Simulation summary

- CdZnBe3S5 (P21), P on S's site: r2SCAN+rVV10, against HSE06's band edges acceptor level position above Ev 1.47 eV, deepest defect transition level, from the nearer of the VBM and CBM 1.47 eV, acceptor-related photoluminescence band maximum ħω_max 2.58 eV, classical energy barrier to non-radiative capture at the defect 4.49 eV
- SrMnSeO6 (P312): r2SCAN+U maximum local magnetic moment 2.58 Bohr magnetons, Js 0.00 T, FM stabilisation energy against the most favourable competing order -1 meV per magnetic atom
- Gd6MnO12 (R-3): r2SCAN atomic volume 13.6 Å^3/atom
- Zn2SnSiN4 (Pc): r2SCAN+rVV10 formation energy -0.58 eV/atom
- Ta4V2Re4O29 (R32): r2SCAN+rVV10 formation energy -2.29 eV/atom
- LaGa6 (C2/m): r2SCAN theoretical density 6.47 g/cm3, energy above the convex hull of competing phases -20 meV per atom, E_coh 3.41 eV/atom, DOS at the Fermi level 0.17 per eV per atom
- Ti3Cr2Si3 (C2/m), N in an interstitial position (N_i): r2SCAN N–host binding energy for a single guest atom 1.16 eV, ΔV on adding one N atom 4.7 Å^3, change in total cell magnetisation on addition of one nitrogen atom 0.00 Bohr magnetons
- vaterite-type YBO3 (C2/c): r2SCAN's harmonic phonons, and in part a learned potential's expansion of a structure that it relaxed and DFT didn't band gap shift due to zero-point motion, with phonons from r2SCAN -726 meV, ΔEg(300 K) vs. the clamped-nuclei gap (r²SCAN phonons) -854 meV, slope of Eg(T) near 300 K with phonons from r2SCAN -0.807 meV/K